| crystal | symmetry | functional | remark | result |
|---|---|---|---|---|
| Na2YScSe4 | P2/m | r²SCAN+D3(BJ) | doubtful | me* 0.66 m₀ |
| tetragonal ScZn2Ge | No. 123 | PET-MAD-S 1.6 (machine-learned potential) | - | E_f -0.4 eV atom⁻¹ |
| monoclinic ordered Ca2Se0.5S2.5 | No. 8 | DFT-PBEsol | - | E_f -1.6 eV atom⁻¹ |
| K2SnBrI3 | Immm | DFT-PBEsol | without LO-TO splitting | highest optical phonon frequency at Γ 118 cm^-1 |